1. CsKReBr6 (F-43m): DFT (PBEsol) (remark: not the ground state; doubtful) largest single-site spin moment (m$_{max}$) 1.834 Bohr magnetons
2. Mg$_{2}$MnN$_{3}$ (P$\bar{1}$), uniaxially strained by -1% along [001]: SOGGA11 largest single-site spin moment (m$_{max}$) 0.855 Bohr magnetons
3. Ti$_{4}$TaCrC$_{4}$ (P3m1): DFT (PBEsol) (remark: doubtful) largest single-site spin moment (m$_{max}$) 0.156 Bohr magnetons
4. FeVAs2O8F2 (P-1): DFT (r2SCAN) largest single-site spin moment (m$_{max}$) 4.179 Bohr magnetons